Computed values

Within one-shot HSE06 on r²SCAN+rVV10 orbitals and geometries, a free-standing (010) film of 8 cation layers cut from polar orthorhombic (Pmn21) HfO2 (indexed on a 3.4 × 5.1 × 3.8 Å cell, bare) (remark: this method missed its lab check; it may have no barrier to the lower form; only metastable; the k-mesh can miss a band edge) is found to have an IP (bulk VBM, average of both sides) of 9.15 eV.